DFT results

| Formula | Symmetry | Case | Method | Remark | Result |
|---|---|---|---|---|---|
| beta-ZrF4 (100) | - | reaction Zr* + F* + C2H6(g) → Zr(C2H5)* + HF(g) at a top Zr atom (originally bonded to 6 F), lateral cell area of 1.54 nm² | r²SCAN+rVV10 | not checked against measurements | reaction energy of the ligand's uptake 2.12 eV |
| RhAl | Pm-3m | randomly placed interstitial N atoms, 11.8 per 100 lattice sites | LDA on PBEsol geometries | a cell changed shape, which a film might not allow; not fully relaxed | density of states at the Fermi level 0.33 states/(eV atom) |
| deposition of MoSi2(s) from Mo(CO)6(g) and 2/3 Si3H8(g), releasing 6 CO(g) and 8/3 H2(g) | - | - | CCSD(T) with measured sublimation enthalpies and rev-vdW-DF2's formation energy of the solid | - | reaction enthalpy at 298 K 0.41 eV |
| the reaction Mo((CH3)3CN)2(N(CH3)2)2* → Mo((CH3)3CN)(N(CH3)2)2* + (CH3)3CN* on Si-terminated Mo3Si(110) | - | - | rev-vdW-DF2 | this method missed its lab check; the barrier may be far too high, as the path may not begin at the reactant's lowest pose | activation barrier from the adsorbed reactant 1.26 eV; energy of the transition state relative to the gas-phase reactant -1.85 eV |
| free-standing (100) slab of antipolar orthorhombic (Pbca) ZrO2 with 6 cation layers | - | indexed to lattice parameters 10.1, 5.3 and 5.1 Å, peroxo groups on both faces, from 1 added O per 27 Å² cell on each | r²SCAN+rVV10 | not checked against measurements; the k-mesh can miss a band edge | ionisation energy (mean of both faces) 7.16 eV; electron affinity (mean of both faces) 3.44 eV; calculated band gap (counting any surface states) 3.7 eV |
| magnesia | - | missing O atom next to a Na-for-Mg substitution, lowest-energy configuration for each charge state | r²SCAN | not checked against measurements | transition level above valence band (+1/0) 2.35 eV; pressure coefficient of the transition level's height above the valence band (+1/0) -13 meV/GPa; pressure coefficient of the transition level's depth below the conduction band (+1/0) 75 meV/GPa |
| freestanding anatase-phase (I41/amd) TiO2 nanosheet with (101) faces and 4 cation layers | - | 2×1 cell, with 1 × (O replaced by 2 F) on each face per 39 Å² cell | one-shot HSE06 on r²SCAN+rVV10 orbitals and geometries | not checked against measurements | surface energy (mean of both faces, relative to the crystal and free HF and H2O at 0 K) 0.0 J/m2; energy change from the bare film (per O replaced by 2 F, taking up HF and giving off H2O, negative if favorable) -1.326 eV; change in ionisation energy from the bare film (from the bulk band edge, mean of both faces) 1.04 eV |
| In-Zn-O in the amorphous phase (In:Zn at. ratio 1:2) | - | O atom (neighbours Zn at 2.00 Å (which has 4 O), Zn at 2.03 Å (5 O), Zn at 2.04 Å (4 O), In at 2.19 Å (5 O); 2.38 Å from the defect) with the most spin in its sphere at interstitial H (charge 0; as H on metal; nearest metals Zn at 1.7 Å, Zn at 1.8 Å, Zn at 2.5 Å, Zn at 3.1 Å and In at 3.3 Å) | HSE06 on r²SCAN geometries | a learned potential made the glass; the structure isn't a minimum in HSE06; this form is never the stable one in HSE06 | isotropic ¹⁷O hyperfine coupling -30.0 MHz; principal ¹⁷O hyperfine value (smallest in size) 14.0 MHz; principal ¹⁷O hyperfine value (middle in size) 14.0 MHz; principal ¹⁷O hyperfine value (largest in size) -119 MHz |
| osmium monosilicide | Pm-3m | missing Os atom | RPBE + dilute-defect thermodynamics | not checked against measurements | effective formation energy at low temperature (stoichiometric crystal) 0.94 eV |
| non-crystalline Al2SiO5 | - | reaction Si-O + NH3 → Si-NH2 + H-O of one molecule with one Si-O bond, at one 1.57 Å bond picked for a low transition state, with the attacked Si bonded to 4 O, and the leaving O to 1 Si and 1 Al at an angle of 147° to the bond, with the molecule beside it, before it reacts | r²SCAN+rVV10 | a learned potential made the glass; other bonds change too | Bader charge of the attacked Si 3.24 e; Bader charge of the leaving O -1.62 e; Bader charge of the molecule's N -1.37 e; Bader charge of the transferred H 0.49 e |
| Si0.5Ge0.5(100), with OH on each dimer's Si and H on its Ge, on alternate sides of the row | - | etch step (*Ge)(*GeH)(*Si)Si(OH) + HCl(g) → (*Ge)(*GeH)(*Si)SiCl + H2O(g) (HCl replacing OH), at the Si that starts bonded to O at 1.66, Si at 2.36, Ge at 2.40 and Ge at 2.47 Å, whose 1.66 Å bond breaks, 1.22 nm² cell | r²SCAN+rVV10 | one random arrangement of the alloy | change in the cell's outward dipole (at the transition state, from the surface before the step) -0.19 e Å; Hirshfeld charge of the reacting Si atom (at the transition state) 0.16 e; Hirshfeld charge of the reacting O atom (at the transition state) -0.14 e; Hirshfeld charge of the reacting Cl atom (at the transition state) -0.23 e; Hirshfeld charge of the reacting H atom (at the transition state) 0.14 e; change in the cell's outward dipole (after the step, with any gaseous product gone, from the surface before the step) -0.14 e Å |
| cleavage of the Ge–H bond in the GeH(SiH3)2–H cluster model of SiGe by OH⁻ in aqueous solution | - | microsolvated by 3 additional H2O, c(etchant) = 1 mol/L, direct path without an adduct | DLPNO-CCSD(T)/CBS//B3LYP-D4 plus ωB97M-V/SMD solvation | this method missed its lab check | Gibbs energy of the reactant complex relative to the separated reactants (25 °C) 35.8 kJ/mol; Gibbs energy of the transition state relative to the separated reactants (Ge-O forms, Ge-H breaks and H transfer, 25 °C) 139.5 kJ/mol; Gibbs energy of the product complex relative to the separated reactants (25 °C) 23.8 kJ/mol |
| amorphous In-Ga-Zn oxide (In:Ga:Zn = 1:2:1) | - | O atom (neighbours Ga at 1.93 Å (which has 4 O), Ga at 2.09 Å (6 O), In at 2.14 Å (6 O), In at 2.33 Å (6 O)), defect-free, quenched sample 3, 1 eV broadening, energy scale calibrated to ZnO's measured peak | LAK with a full core hole on r²SCAN geometries | not checked against measurements; a learned potential made the glass | peak cross-section of the O K-edge absorption (1st of 2 peaks) 1.16 Mb; peak cross-section of the O K-edge absorption (2nd of 2 peaks) 0.88 Mb |
| amorphous SiO2 with a surface OH density of 4.1 nm⁻² | - | etch step (*O)Si(OH)3 + H3PO4(g) → *OH + Si(OH)3(OPO(OH)2)(g) (H3PO4 breaking the last Si-O back bond; once the site has reacted with 2 H2O), Si center with Si-O distances of 1.61, 1.61, 1.63 and 1.65 Å before reaction, 1.63 Å bond cleaved, 1.45 nm² simulation cell | transition-state theory on r²SCAN+rVV10 | this method missed its lab check on barriers; a higher saddle may lie on the way; one patch of a glass that a learned potential made; one site of one small amorphous model; the products lie above the transition state; the surface is metastable, as it has a lower form | log10 of the rate of crossing the barrier in s⁻¹ (from the gas at 1 Torr, per free site, 600 °C) -3.8; log10 of the rate constant of crossing the barrier in s⁻¹ (from the adsorbed state, 25 °C) -20.0; log10 of the rate constant of crossing the barrier in s⁻¹ (from the adsorbed state, 250 °C) -6.8; log10 of the rate constant of crossing the barrier in s⁻¹ (from the adsorbed state, 600 °C) 0.2 |
| NH2(ads) → NH(ads) + H(ads) on the Co(0001) surface | - | - | rev-vdW-DF2 | this method missed its lab check | activation barrier from the adsorbed reactant 0.68 eV |
| EtCOOH adsorbed on Si(100)-(2×1), with one Cl on each dimer atom | - | not dissociated, surface concentration 0.85E14 cm-2 | rev-vdW-DF2//r²SCAN+rVV10 | not checked against measurements; at best metastable, as a reacted form is lower in r2SCAN+rVV10 | adsorption energy (negative if bound) -0.26 eV |
| amorphous HfO2 with 6.7 OH/nm² | - | reaction O-[C3H9Si]* + Hf(NEtMe)4 → O-Hf(NEtMe)3* + [C3H9Si]NEtMe (Hf(NEtMe)4 = tetrakis(ethylmethylamido)hafnium) at a full inhibitor layer of (dimethylamino)trimethylsilane (bound by SiMe3(NMe2) + H* → SiC3H9* + C2H7N; 2.5 per nm²), less one molecule per cell,, lateral cell area: 1.19 nm² | r²SCAN+rVV10 | not checked against measurements; one patch of a glass that a learned potential made; other bonds change too | transition-state energy (relative to the separated reactants) 0.10 eV; reaction energy (from the separated reactants to the adsorbed products) -1.41 eV; reaction energy (from the separated reactants to the separated products) -0.71 eV |
| polar orthorhombic (Pca21) Hf0.5Zr0.5O2 with Ge on 6.25% of the cation sites | - | (111) film at 0% biaxial strain, one quasi-random Hf15Zr15Ge2O64 cell, single domain, axis 1 the long one and 3 along the polarization as counted from fluorite | r²SCAN+rVV10 | - | clamped-ion piezoelectric constant e33 0.58 C/m²; internal-strain part of the piezoelectric constant e33 -2.43 C/m²; clamped-ion elastic constant C33 447 GPa |
| BCl2(ads) → BCl(ads) + Cl(ads) on the Ir(111) surface | - | - | rev-vdW-DF2 | - | B-Cl distance in the transition state (breaking bond) 2.37 Å; magnitude of the transition state's imaginary frequency (rigid slab) 241 cm-1; net Bader charge on the adsorbate in the transition state -0.07 e; zero-point correction to the forward barrier -0.02 eV |
| C2H5OH(ads) on clean Ni(111) | - | not dissociated, surface concentration 1.20E14 cm-2 | vdW-DF2 | - | shortest bond from adsorbate O to surface Ni 2.23 Å |
| Ge (Fd-3m) with In on 1.56% of the Ge sites (6.8×10²⁰ cm⁻³) | - | periodic array of neutral dopants, at the undoped r2SCAN lattice, no spin-orbit coupling, conduction band edge taken at L | r²SCAN | not checked against measurements | shift on doping of the lowest level into which the conduction band edge splits 0.028 eV; spectral weight of the lowest level into which the conduction band edge splits 74 %; shift on doping of the second-lowest level into which the conduction band edge splits 0.232 eV; spectral weight of the second-lowest level into which the conduction band edge splits 15 % |
| surface reaction Ta(NH)Cl5(a) → Ta(NH)Cl4(a) + Cl(a) on the N termination of ε-TaN(10-11) | - | - | optB88-vdW//rev-vdW-DF2 | this method puts whole depositions too far uphill; a bond is so stretched that an adsorbate may be little more than its pieces | reaction energy (each species adsorbed separately) -2.40 eV |
| amorphous InGaZnO4 of low density (5.24 g/cm³) | - | O atom (bonded to 1 In and 2 Zn at 1.83 to 2.11 Å), defect-free, quenched sample 6 | HSE06 on r²SCAN geometries | such values missed their lab check; a learned potential made the glass | quadrupole coupling C_Q of ¹⁷O 5.36 MHz |
| an extra La atom in amorphous TiN | - | relaxed from the largest voids, mean over sites | r²SCAN | a learned potential made the glass | Bader charge of La (at rest) 1.53 e; Bader volume of La (at rest) 19.4 Å³; magnetic moment of La (at rest) 0.0 μB; distance from La to its nearest atom (at rest) 2.36 Å |